Simulation summary

r2SCAN run on Ir3 Mg1 Sc4 (space group No. 166) finished: modulus of rigidity = 64.2 GPa, modulus of elasticity = 166 GPa, Poisson coefficient = 0.30, theoretical density = 9.29 g cm⁻³, bulk modulus = 137 GPa, elastic anisotropy (universal index) = 0.08
r²SCAN+rVV10 run on Br1 Se1 Tl3 (space group No. 12) finished: energy separation between the two highest valence bands = 0.55 eV
r²SCAN+U+rVV10 run on tungsten(V) fluoride (space group No. 15) finished: TC = 2.2 K, T_ord (mean field) = 9.6 K, Weiss temperature = 9.6 K, spin-wave bandwidth = 10 meV, spin-wave stiffness coefficient = 2.9 meV Å², micromagnetic exchange constant = 0.01 pJ/m
r²SCAN+rVV10 run on C7H14BiNO2S2 (space group No. 4) finished: mean N Bader volume = 9.2 Å3, mean H Bader volume = 6.5 Å3, mean Bi Bader volume = 23.2 Å3, mean C Bader volume = 8.2 Å3, mean O Bader volume = 15.7 Å3, mean S Bader volume = 28.5 Å3
r²SCAN shifted to the HSE06 gap run on CsSrIrH6 (space group P312) finished: RI (long-wavelength limit) = 1.78, high-frequency relative permittivity = 3.16, refractive index at 589 nm = 1.82, long-wavelength birefringence = 0.020, birefringence value (Δn) at λ = 589 nm = 0.018, Abbe number = 25
r2SCAN run on ordered Ba0.125Sr0.625Ca0.25 (space group No. 55) finished: modulus of rigidity = 5.6 GPa, modulus of elasticity = 14.5 GPa, Poisson coefficient = 0.30, theoretical density = 2.51 g cm⁻³, bulk modulus = 12.1 GPa, elastic anisotropy (universal index) = 3.6
r2SCAN run on Ni1 Pd12 Pt3 (space group No. 123) finished: net magnetic moment μ = 0.4 Bohr magnetons per atom
r2SCAN run on Al1 Ba2 Ge3 Mg4 (space group No. 115) finished: wavelength of the dip in R(λ) = 630 nm, reflectance at the dip minimum = 38 %
r²SCAN shifted to the HSE06 gap run on In1 Na4 O8 Tl3 (space group No. 166) finished: RI (long-wavelength limit) = 2.07, high-frequency relative permittivity = 4.28, refractive index at 589 nm = 2.18, long-wavelength birefringence = 0.105, birefringence value (Δn) at λ = 589 nm = 0.115, direct absorption edge (α = 1 μm⁻¹) = 2.80 eV
r²SCAN+rVV10 run on ordered Ta0.5Nb0.5Se2 (space group No. 187) finished: bare conduction-electron plasma energy Ep = 1.76 eV, lowest of the three principal unscreened plasma energies = 1.19 eV, lowest plasmon frequency = 0.56 eV, photon-energy span of the clear window above the plasmon = 0.55 eV, solar absorptance at zero transmittance = 69 %, light transmittance τv of a 10 nm layer = 51 %
r2SCAN run on Ti3Rh2Sn3 (space group P-62m) finished: worst-axis ρ0λ = 27.3 ×10⁻¹⁶ Ω m², spin polarisation of the current = -4 %
r²SCAN+rVV10 run on La5 Sb1 Te4 (space group No. 139) finished: mean net atomic charge of La from Bader analysis = 1.52 e, mean net atomic charge of Sb from Bader analysis = -1.70 e, mean net atomic charge of Te from Bader analysis = -1.47 e
r2SCAN run on Na5SrTaP4 (space group Cc) finished: 5d orbital population per Ta atom (occupied states) = 3.9, 3p orbital population per P atom (occupied states) = 4.4, phosphorus 3p band centre (filled states only, valence band top at zero) = -1.38 eV
r2SCAN run on Sc2P (space group P4/nmm) finished: Sc–P nearest-neighbor distance = 2.68 Å, Sc–Sc nearest-neighbor distance = 2.76 Å
r2SCAN run on B4 Co4 La1 Sc1 (space group No. 123) finished: worst-axis ρ0λ = 23.0 ×10⁻¹⁶ Ω m²
r2SCAN run on MnAg2Au8 (space group C2/m) finished: bulk modulus B = 139 GPa
r²SCAN+rVV10 run on In4SnSe7 (space group Pc) finished: elastic stiffness C46 = -0.2 GPa
r2SCAN run on Fe1 Ir1 Ru2 (space group No. 62) finished: density of states at the Fermi level = 0.87 per eV per atom
r2SCAN run on Ba1 Ge3 Sr1 (space group No. 63) finished: bulk modulus B = 38 GPa
r2SCAN run on SrLaSn (space group P63/mmc) finished: volume per atom = 34 Å³ per atom
r2SCAN run on Pd5Te (space group Cmmm) finished: bare conduction-electron plasma energy Ep = 4.01 eV, lowest of the three principal unscreened plasma energies = 3.41 eV, localised surface plasmon Q factor (−ε1/ε2) for 633 nm light = 0.40, solar absorptance at zero transmittance = 34 %, light transmittance τv of a 10 nm layer = 22 %, hyperbolic bandwidth = 0.00 eV
r2SCAN run on Pa1 Pu4 S5 (space group No. 2) finished: volume per atom = 22 Å³ per atom
r2SCAN run on Ca4MgZnIn2 (space group R-3m) finished: ε2 at 3 eV excluding the intraband (Drude) term = 6.9, ε2 at 5 eV excluding the intraband (Drude) term = 2.7
r²SCAN+rVV10 run on Ag1 Mn1 Rb2 S4 (space group No. 70) finished: 3p orbital population per S atom (occupied states) = 4.8, sulfur 3p band centre (filled states only, valence band top at zero) = -2.63 eV